Computed values

Compound & Symmetry & Method & Remark & Result \\
\hline
3C-SiC(111) Si face with a mixed CN/Sb (2:1) termination at a strain of −3% & - & our DFT code (LDA) & counted from the hydrogen-terminated face & added surface stress -5.53 N/m \\
(103) tetragonal BaPt$_2$As$_2$ surface & #129 & r2SCAN & - & surface energy 0.58 J/m² \\
trigonal Cs$_3$ScV$_2$O$_8$ & #164 & NEVPT2 & - & energy of Cr³⁺'s ⁴T2 band 1.66 eV; energy of Cr³⁺'s ⁴T1(F) band 2.59 eV \\
10^17 cm⁻³ Al-doped 4H-SiC from growth at 2200 °C and anion share 0.8 & - & VASP (PBEsol with hybrid band edges) & - & log10 of the holes per cm³ 15.06; log10 of the compensating charge per cm³ 15.24; log10 of the solubility per cm³ 20.33; supersaturation -2.23 eV \\
tetragonal La$_3$Zr$_2$N$_6$ & #139 & r2SCAN & - & density 6.34 g/cm³; energy above competing phases 93 meV/atom; cohesive energy 6.26 eV/atom; states at Fermi level 0.26 per eV per atom \\
tetragonal PbThF$_8$ & #81 & r2SCAN+rVV10 & - & volume 12.5 Å³ per atom \\
tetragonal Rb$_2$CF$_6$ & #121 & r2SCAN & - & energy of formation -2.35 eV per atom \\
orthorhombic KVO$_3$·H$_2$O & #33 & r2SCAN & - & volume 12.5 Å³ per atom \\